DFT results

At the r2SCAN meta-GGA level, a fluorine-on-oxygen substitution (3-fold site) in orthorhombic CoSO$_{4}$ (Pnma) (1 in 32) (remark: not the ground state) shows an energy of substitution of 1.54 eV.
According to r2SCAN meta-GGA, a tellurium-on-phosphorus substitution in tetragonal TiNi$_{4}$P$_{2}$ (P4$_{2}$/mnm) (1 in 8) has an energy of substitution of 2.66 eV.
At the HSE06 hybrid DFT level, an aluminum-on-germanium substitution (site 6 of 8) in triclinic SnGe$_{8}$Si$_{3}$ (P1) (1 in 16) (remark: doubtful: it includes the strain energy of another functional's geometry) shows an energy of substitution of 0.62 eV.
According to r2SCAN meta-GGA, a niobium-on-hafnium substitution in orthorhombic HfZrN$_{2}$ (Pmmn) (1 in 8) has an energy of substitution of 1.30 eV.
According to r2SCAN meta-GGA, a tungsten-on-strontium substitution in tetragonal SrTiO$_{3}$ (I4/mcm) (1 in 8) has an energy of substitution of 9.05 eV.
According to GGA-PBEsol, Ga substituting for Si in MgAg2SiS4 (I-42m) (1 in 4) has an energy of substitution of 0.76 eV.
According to HSE06 hybrid DFT, a tin-on-palladium substitution in orthorhombic ZrPdSi (Pnma) (1 in 8) has an energy of substitution of 2.96 eV.
According to PET-OMAD-S (machine-learned potential), a lutetium-on-scandium substitution (next to 4 As and 2 Se) in orthorhombic Sc$_{5}$As$_{2}$Se$_{2}$ (Cmce) (1 in 20) has an energy of substitution of 0.62 eV.